Calculated properties

We ran HISS on the (010) surface plane of Sr₅CaZn₆ (space group Cmmm, #65) (8.0 Å thick) and found that its work function φ is 2.74 eV.
When La4Cu4AsP3 (space group Imm2) is calculated with BEEF-vdW (remark: doubtful: it includes the strain energy of another functional's geometry), the formation energy referenced to the P63/mmc phases of LaCuP and LaCuAs is 2.928 meV/atom.
When Ti3Co (space group Cmcm) is calculated with DFT (r2SCAN), the average DOS within approximately ±0.4 eV of the Fermi level is 1.202 states/eV per atom.
When MgZn₅S₅Se (space group Pm, #6) is calculated with hybrid DFT (HSE06), the calculated widest DOS gap near the Fermi level EF is 3.018 eV and the calculated E_LUMO − E_HOMO is 3.018 eV.
When the (100) surface plane of IrCuZnGa (space group I4̄m2, #119) (3.8 Å thick) is calculated with r2SCAN+SOC (remark: doubtful), the work function φ is 4.28 eV.
We ran hybrid DFT (HSE06) on the (010) surface plane of Sc₆ZnAl₅ (space group Cmmm, #65) (7.1 Å thick) (remark: doubtful: it includes the strain energy of another functional's geometry) and found that its specific surface energy is 1.44 J m-2.
When the (110) surface plane of Pd₂Au₆Al (space group C2/m, #12) (8.7 Å thick) is calculated with hybrid DFT (HSE06), the average DOS within approximately ±0.2 eV of the Fermi level is 0.324 states/eV per atom.
When a sheet of Bi3InSb2Te9 (space group Cm) (1 layer) is calculated with HSEsol+SOC, the calculated lowest direct band-gap energy E_dir is 0.693 eV.
When Ba₅V₅O₁₄ (space group P3̄m1, #164) is calculated with DFT (r2SCAN) (remark: doubtful: the run may have ended in a false, metastable or unconverged electronic or spin state), the average DOS within approximately ±0.4 eV of the Fermi level is 0.263 states/eV per atom and the electron spin polarization in an energy window around EF is 96.64 %.
We ran DFT (LDA) on a Sn substitutional on Ga in GaAl₅ (space group P6̄m2, #187) (1 out of 4) (remark: doubtful: it includes the strain energy of another functional's geometry) and found that its energy of substitution is 0.64 eV.
When Ba₂La₂NiTe₂O₁₂ (space group R3̄, #148) is calculated with BEEF-vdW, the largest on-site spin moment is 1.573 μB.
We ran SOGGA11 on VRuCoGa (space group P4mm) and found that its average DOS within approximately ±0.4 eV of the Fermi level is 0.995 states/eV per atom, its electron spin polarization in an energy window around EF is 15.26 % and its largest on-site spin moment is 0.500 μB.
When the (100) surface plane of SrCoRuGe₂ (space group I4̄m2, #119) (4.1 Å thick) is calculated with DFT (r2SCAN), the average DOS within approximately ±0.2 eV of the Fermi level is 0.482 states/eV per atom, the electron spin polarization in an energy window around EF is 8.34 % and the largest on-site spin moment is 1.802 μB.
When a Co substitutional on Ir in Mg₆IrBi₂ (space group P31m, #157) (1 out of 6) is calculated with DFT (r2SCAN), the average DOS within approximately ±0.4 eV of the Fermi level is 0.323 states/eV per atom, the electron spin polarization in an energy window around EF is -2.80 % and the largest on-site spin moment is 1.291 μB.
When Ba₂NiZn (space group R3m, #160) is calculated with DFT (r2SCAN), the average volume per atom is 35.8 Å³ per atom.
When Ti₂RuAu (space group P4/mmm, #123) is calculated with DFT (PBEsol), the ΔEf is -0.53 eV atom⁻¹.
When Y₂NiF₈ (space group C2/m, #12) is calculated with DFT (r2SCAN), the net magnetic moment μ is 0.18 μB/atom.
We ran WC on the (112̄0) surface plane of BaPdCuGa (space group R3m, #160) (6.6 Å thick) and found that its average DOS within approximately ±0.2 eV of the Fermi level is 0.537 states/eV per atom.
We ran PET-OMat-S (machine-learned potential) on an Al substitutional on Mn in RbMnI₃ (space group P6₃/mmc, #194) (1 out of 6) and found that its energy of substitution is 0.11 eV.
When the (100) surface plane of Pd₈SnAs₂ (space group P1̄, #2) (4.5 Å thick) is calculated with hybrid DFT (HSE06) (remark: doubtful: it includes the strain energy of another functional's geometry), the specific surface energy is 1.13 J m-2.
When the (11-20) surface of BaAg2 (space group P6/mmm) (9.6 Å film) is calculated with optB88-vdW, the work function φ is 3.19 eV.
We ran DFT (r2SCAN) on a neutral Sn-site vacancy in SnGe₂C (space group P6̄m2, #187) (pure-element reservoirs, 32-atom supercell) and found that its defect formation energy is 3.53 eV.
We ran DFT (r2SCAN) on Mg₃HgO₂S₂ (space group C2, #5) and found that its bulk modulus B0 is 81 GPa.
When WPd₄Au (space group Pmmm, #47) is calculated with DFT (PBEsol), the bulk modulus B0 is 224 GPa.
When Mg₂CoRhSi (space group Pmc2₁, #26) is calculated with MACE-MPA-0 (machine-learned potential), the bulk modulus B0 is 105 GPa.
When the (001) surface plane of elemental iron (Fe) (space group Fm3̄m, #225) (10.2 Å thick) is calculated with vdW-DF-C09 (remark: doubtful: it includes the strain energy of another functional's geometry), the specific surface energy is 3.61 J m-2. As measured, Fe (α (bcc), Im-3m) has a mean surface energy of 2.2 J/m².
We ran PET-MAD-S 1.6 (machine-learned potential) on a neutral H interstitial in TaNbN (space group P3̄m1, #164) (pure-element reservoirs, 24-atom supercell) and found that its defect formation energy is 0.01 eV.
We ran DFT (r2SCAN) on a Zr substitutional on Sc (site 3 of 3) in Sc₃In₂Al₃N₈ (space group R3m, #160) (11.1% Zr-doped) and found that its calculated widest DOS gap near the Fermi level EF is 0.909 eV and its calculated E_LUMO − E_HOMO is 0.000 eV.
When a neutral H interstitial in InGa₃P₂As₂ (space group Pmm2, #25) (pure-element reservoirs, 32-atom supercell) is calculated with DFT (r2SCAN), the defect formation energy is 1.88 eV.
We ran DFT (r2SCAN) on a Ti substitutional on Si in CaF2-type cobalt disilicide (1 out of 16) and found that its lattice parameter a is 5.349 Å, its ⟨dNN⟩ (dopant site, 4-fold coordination) is 2.346 Å and its relative change in volume per atom is 1.919 %.
We ran DFT (PBEsol) on Ca substituting for Mg (13-fold site) in Mg2Si (space group Pnma) (1 in 32) and found that its average DOS within approximately ±0.4 eV of the Fermi level is 0.227 states/eV per atom.
We ran BLYP+D3 on Ga substituting for Mg in MgGeAs2 (space group I-42d) (1 in 8) and found that its calculated widest DOS gap near the Fermi level EF is 0.261 eV and its calculated E_LUMO − E_HOMO is 0.000 eV.